DFT results

HSE12s predicts that Cu<sub>2</sub>Zn<sub>4</sub>AlSi (P-6m2, #187) has a calculated E<sub>gap</sub> of 0.00 eV.
GGA-PBEsol gives CdGaSbTe (R3m) (+1.5% biaxial strain in the (0001) plane) an average volume per atom of 31.9 Å³ per atom.
HISS+SOC predicts that AgAuZnSiSe<sub>4</sub> (I-4, #82) has a lowest ω<sub>opt</sub>(Γ) (< 0 if imaginary) of 18.50 cm^-1.
GGA-PBEsol gives Cs<sub>2</sub>FCl (R-3m, #166) a lowest ω<sub>opt</sub>(Γ) (< 0 if imaginary) of 47.23 cm^-1, a mean clamped-ion dielectric constant of 2.523, a directionally averaged long-wavelength refractive index of 1.589 and a n<sub>e</sub> − n<sub>o</sub> of 0.018.
r2SCAN meta-GGA predicts that Ge5Sb3 (Pm-3m) has an average volume per atom of 23.0 Å³ per atom.
r2SCAN meta-GGA predicts that ScGaAlN<sub>3</sub> (P3m1, #156) (uniaxially strained by -1% along [1-100]) has a calculated E<sub>gap</sub> of 1.72 eV.
GGA-PBEsol predicts that Ag2HgSnS4 (I-42m) has a C<sub>44</sub> of 22.17 GPa, a highest Γ-point phonon frequency of the simulation cell of 326.4 cm^-1, a Hill-averaged Poisson ratio of 0.386, a longitudinal acoustic velocity (polycrystalline average) of 3.783 km s⁻¹, a speed of sound (shear waves, polycrystal) of 1.633 km s⁻¹ and a Debye temperature from elastic wave velocities of 190.6 K.
HSE06 hybrid DFT predicts that Nb<sub>4</sub>Ni (Fmmm, #69) has an average DOS within approximately ±0.2 eV of the Fermi level of 0.815 states/eV per atom.
GGA-PBEsol gives Ti6Cd2Cu (Fmmm) (+1.5% uniaxial strain along [010]) (remark: without LO-TO splitting) a highest-frequency Γ mode without LO–TO splitting of 278 cm^-1.
r2SCAN meta-GGA predicts that NaMnCl3 (R-3) (-3% biaxial strain in the (11-20) plane) has a lowest ω<sub>opt</sub>(Γ) (< 0 if imaginary) of 86.90 cm^-1.
r2SCAN meta-GGA predicts that stannite Cu<sub>2</sub>CdSnS<sub>4</sub> (I-42m, #121) has a ΔE<sub>f</sub> of -0.55 eV atom⁻¹.
HSE06 hybrid DFT gives Ca<sub>2</sub>Pt<sub>3</sub>Sn (R-3m, #166) (remark: doubtful: it includes the strain energy of another functional's geometry) a ΔE<sub>f</sub> of -1.01 eV atom⁻¹.